Rb6CaI8 (space group R-3) by r2SCAN+rVV10 → energy above hull 24 meV/atom, cohesive energy 2.98 eV/atom, density 3.79 g/cm³, formation energy with spin-orbit coupling -1.713 eV/atom
NdBa₂SbO₆ (space group R-3) by DFT (r2SCAN) (remark: 4f levels left out) → energy above hull 0.0 meV/atom, density 6.68 g/cm³, formation energy with spin-orbit coupling -2.849 eV/atom